Computed values

SnSi4 (I41/amd); PBEsol; calculated band-gap energy: 0.16 eV
KRbMnF<sub>5</sub> (Pmmm); PBEsol+DMFT; highest long-lived on-site d-electron moment in the paramagnetic (PM) phase: 3.914 μ_B; max. instantaneous d moment: 3.964 μ_B